At the transition-state theory on r2SCAN+rVV10 level, HfCl4 adsorbed on a full inhibitor layer of phenol (bound by phenol + OH* → C6H5O* + H2O; 4.1 per nm²), less one molecule per cell, on amorphous SiO2 with 4.1 OH per 100 Å² of surface (slab cell with a surface area of 1.45 nm²) (remark: not checked against measurements; one patch of a glass that a learned potential made; the slab has a lower form; with estimated vibrations) shows an Arrhenius activation energy Ea,des for desorption of the intact molecule, T = 250 °C of 0.52 eV, a log₁₀ of the Arrhenius prefactor for desorption of the intact molecule, in s⁻¹, at 250 °C of 16.5, a common logarithm of k_des in s⁻¹ for the molecularly adsorbed species leaving intact at 150 °C of 10.3, a common logarithm of k_des in s⁻¹ for the molecularly adsorbed species leaving intact at 250 °C of 11.5 and a common logarithm of k_des in s⁻¹ for the molecularly adsorbed species leaving intact at 350 °C of 12.3.
According to transition-state theory on rev-vdW-DF2//r2SCAN+rVV10, tetrakis(ethylmethylamido)hafnium adsorbed on a full inhibitor layer of aniline (bound by aniline → C6H6N* + ½ H2; 2.7 per nm²), less one molecule per cell, on pristine W(110) (slab cell with a surface area of 1.48 nm²) (remark: not checked against measurements; with estimated vibrations) has an Arrhenius activation energy Ea,des for desorption of the intact molecule, T = 250 °C of 0.94 eV, a common logarithm of k_des in s⁻¹ for the molecularly adsorbed species leaving intact at 150 °C of 9.2, a common logarithm of k_des in s⁻¹ for the molecularly adsorbed species leaving intact at 250 °C of 11.3 and a common logarithm of k_des in s⁻¹ for the molecularly adsorbed species leaving intact at 350 °C of 12.8.
At the transition-state theory on HSE06-D3(BJ)//r2SCAN+rVV10 level, (cyclopentadienyl)trimethoxohafnium adsorbed on a full inhibitor layer of acetic acid (bound by AcOH + OH* → C2H3O2* + H2O; 6.7 per nm²), less one molecule per cell, on amorphous HfO2 with 6.7 OH per 100 Å² of surface (slab cell with a surface area of 1.19 nm²) (remark: not checked against measurements; one patch of a glass that a learned potential made; with estimated vibrations) shows an Arrhenius activation energy Ea,des for desorption of the intact molecule, T = 250 °C of 0.72 eV, a common logarithm of k_des in s⁻¹ for the molecularly adsorbed species leaving intact at 150 °C of 9.7, a common logarithm of k_des in s⁻¹ for the molecularly adsorbed species leaving intact at 250 °C of 11.4 and a common logarithm of k_des in s⁻¹ for the molecularly adsorbed species leaving intact at 350 °C of 12.5.
According to transition-state theory on optB88-vdW//r2SCAN+rVV10, bis(ethylcyclopentadienyl)ruthenium adsorbed on a full inhibitor layer of pyridine (bound by pyridine → C5H4N* + H*; 2.0 per nm²), less one molecule per cell, on amorphous MoO3 surface bearing 4.1 OH groups per square nanometer, a model of the native oxide on Mo metal (slab cell with a surface area of 1.46 nm²) (remark: not checked against measurements; one patch of a glass that a learned potential made; with estimated vibrations) has an Arrhenius activation energy Ea,des for desorption of the intact molecule, T = 250 °C of 1.07 eV, a common logarithm of k_des in s⁻¹ for the molecularly adsorbed species leaving intact at 150 °C of 5.5, a common logarithm of k_des in s⁻¹ for the molecularly adsorbed species leaving intact at 250 °C of 8.0 and a common logarithm of k_des in s⁻¹ for the molecularly adsorbed species leaving intact at 350 °C of 9.6.
According to transition-state theory on r2SCAN+rVV10, tris(tert-butoxy)(hydroxy)silane adsorbed on a full inhibitor layer of (dimethylamino)trimethylsilane (bound by SiMe3(NMe2) → SiC5H14N* + ½ H2; 1.9 per nm²), less one molecule per cell, on pristine Ru(0001) (slab cell with a surface area of 1.57 nm²) (remark: not checked against measurements; with estimated vibrations) has an Arrhenius activation energy Ea,des for desorption of the intact molecule, T = 250 °C of 1.05 eV, a log₁₀ of the Arrhenius prefactor for desorption of the intact molecule, in s⁻¹, at 250 °C of 19.7, a common logarithm of k_des in s⁻¹ for the molecularly adsorbed species leaving intact at 150 °C of 7.2, a common logarithm of k_des in s⁻¹ for the molecularly adsorbed species leaving intact at 250 °C of 9.6 and a common logarithm of k_des in s⁻¹ for the molecularly adsorbed species leaving intact at 350 °C of 11.2.
At the transition-state theory on r2SCAN+rVV10 level, Mo(CO)6 adsorbed on a full inhibitor layer of iodoethane (bound by EtI → C2H5* + I*; 1.7 per nm²) on pristine TiN(100) (slab cell with a surface area of 1.78 nm²) (remark: not checked against measurements; its electronic state is in doubt; with estimated vibrations) shows an Arrhenius activation energy Ea,des for desorption of the intact molecule, T = 250 °C of 1.40 eV, a log₁₀ of the Arrhenius prefactor for desorption of the intact molecule, in s⁻¹, at 250 °C of 18.9, a common logarithm of k_des in s⁻¹ for the molecularly adsorbed species leaving intact at 150 °C of 2.2, a common logarithm of k_des in s⁻¹ for the molecularly adsorbed species leaving intact at 250 °C of 5.4 and a common logarithm of k_des in s⁻¹ for the molecularly adsorbed species leaving intact at 350 °C of 7.6.
According to transition-state theory on optB88-vdW//r2SCAN+rVV10, MoO2Cl2 adsorbed on a full inhibitor layer of trimethoxy(phenyl)silane (bound by SiPh(OMe)3 + H* → SiC8H11O2* + CH4O; 1.8 per nm²) on amorphous Al2O3 with 7.2 OH per 100 Å² of surface (slab cell with a surface area of 1.11 nm²) (remark: not checked against measurements; one patch of a glass that a learned potential made; the slab has a lower form; with estimated vibrations) has an Arrhenius activation energy Ea,des for desorption of the intact molecule, T = 400 °C of 0.78 eV, a common logarithm of k_des in s⁻¹ for the molecularly adsorbed species leaving intact at 250 °C of 11.0 and a common logarithm of k_des in s⁻¹ for the molecularly adsorbed species leaving intact at 400 °C of 12.7.
At the transition-state theory on optB88-vdW//r2SCAN+rVV10 level, (cyclopentadienyl)tris(dimethylamido)hafnium adsorbed on a full inhibitor layer of isopropanol (bound by iPrOH → C3H7O* + ½ H2; 3.4 per nm²), less one molecule per cell, on pristine Cu(111) (slab cell with a surface area of 1.48 nm²) (remark: not checked against measurements; with estimated vibrations) shows an Arrhenius activation energy Ea,des for desorption of the intact molecule, T = 250 °C of 1.17 eV, a common logarithm of k_des in s⁻¹ for the molecularly adsorbed species leaving intact at 150 °C of 5.2, a common logarithm of k_des in s⁻¹ for the molecularly adsorbed species leaving intact at 250 °C of 7.9 and a common logarithm of k_des in s⁻¹ for the molecularly adsorbed species leaving intact at 350 °C of 9.7.
According to transition-state theory on rev-vdW-DF2//r2SCAN+rVV10, MoCl5 adsorbed on a full inhibitor layer of hexanethiol (bound by HexSH → C6H13S* + ½ H2; 5.9 per nm²), less one molecule per cell, on pristine Mo(110) (slab cell with a surface area of 1.54 nm²) (remark: not checked against measurements; it binds more strongly between the inhibitors; the adsorbed precursor is ionized, so this holds only at about one per cell; the reference layer relaxed to a lower form; with estimated vibrations) has an Arrhenius activation energy Ea,des for desorption of the intact molecule, T = 400 °C of 1.29 eV, a common logarithm of k_des in s⁻¹ for the molecularly adsorbed species leaving intact at 250 °C of 4.4, a common logarithm of k_des in s⁻¹ for the molecularly adsorbed species leaving intact at 400 °C of 7.2 and a common logarithm of k_des in s⁻¹ for the molecularly adsorbed species leaving intact at 550 °C of 8.9.
According to transition-state theory on r2SCAN+rVV10, MoO2Cl2 adsorbed on a full inhibitor layer of butanethiol (bound by BuSH + NH2* → C4H9S* + NH3; 3.4 per nm²), less one molecule per cell, on dimerized Si(100)-(2×1) slab bearing one NH2 per dimer along one side of the row and one H per dimer along the other (slab cell with a surface area of 1.18 nm²) (remark: not checked against measurements; with estimated vibrations) has an Arrhenius activation energy Ea,des for desorption of the intact molecule, T = 400 °C of 1.12 eV, a log₁₀ of the Arrhenius prefactor for desorption of the intact molecule, in s⁻¹, at 400 °C of 16.1, a common logarithm of k_des in s⁻¹ for the molecularly adsorbed species leaving intact at 250 °C of 5.3, a common logarithm of k_des in s⁻¹ for the molecularly adsorbed species leaving intact at 400 °C of 7.7 and a common logarithm of k_des in s⁻¹ for the molecularly adsorbed species leaving intact at 550 °C of 9.3.
At the transition-state theory on rev-vdW-DF2//r2SCAN+rVV10 level, H2O adsorbed on a full inhibitor layer of acetic acid (bound by AcOH → C2H3O2* + ½ H2; 7.2 per nm²) on pristine Pt(111) (slab cell with a surface area of 1.67 nm²) (remark: r2SCAN+rVV10 missed its lab check on layers' densities and losses; includes a rearrangement of the surface) shows an Arrhenius activation energy Ea,des for desorption of the intact molecule, T = 250 °C of 0.40 eV, a common logarithm of k_des in s⁻¹ for the molecularly adsorbed species leaving intact at 150 °C of 11.2, a common logarithm of k_des in s⁻¹ for the molecularly adsorbed species leaving intact at 250 °C of 12.2 and a common logarithm of k_des in s⁻¹ for the molecularly adsorbed species leaving intact at 350 °C of 12.8.